Calculated properties

Task: estimate the r²SCAN on r²SCAN+rVV10 geometries result for a surface Ta atom (bonded to 10 Ta, and to C and O of the adsorbate; 0.1 Å above the adsorbate-free surface's top heavy atom; one of 4 alike) beside the adsorbed product of the step Ru(dmbd)(CO)3 → Ru(dmbd)(CO)2* + CO* (dmbd = 2,3-dimethylbutadiene) on bare Ta(110) surface (surface coverage 0.81 nm⁻²) (remark: the product may have lower forms).
Answer: ground-state partial charge on Ta from Bader analysis 0.28 e, q_Bader(Ta) with the core hole (hole charge included) -0.42 e and full span of initial-state Ta 4f7/2 XPS shifts within the set of like atoms (highest − lowest) 0.17 eV

Task: estimate the r²SCAN on r²SCAN+rVV10 geometries result for a surface Ta atom (bonded to 5 N, and to C of the adsorbate; 0.6 Å below the adsorbate-free surface's top heavy atom) beside reacted hexafluorobutadiene (split into C4F2 (on N and Ta) and 4 × F (on Ta)) on clean c-TaN(100) with a distorted structure (surface coverage 0.65 nm⁻²) (remark: the thin slab distorts; the surface is metastable, as it has a lower form; other products may be lower).
Answer: ground-state partial charge on Ta from Bader analysis 1.87 e and q_Bader(Ta) with the core hole (hole charge included) 1.36 e

Task: estimate the r²SCAN+rVV10 result for one Ta atom on free-standing monolayer h-BN with a six-atom hole (one ring) (where it lands).
Answer: Bader charge of Ta 1.31 e, Hirshfeld spin moment of Ta 2.12 μ_B, total spin magnetic moment 3 μ_B, shortest Ta–N interatomic distance 2.04 Å and shortest Ta–B interatomic distance 2.31 Å

Q: What does DFT (r2SCAN) give for a Ta atom (bonded to 6 N at 2.18 to 2.29 Å and 2 Ta at 2.75 to 2.80 Å; 2.0 Å into the electrode from the electrode's outer plane) in a stack of metal-insulator-metal stack (amorphous HfO2, TaN(001) electrodes) (remark: one small model of the interface)?
A: The Bader partial charge q of tantalum (ground state) is 1.64 e.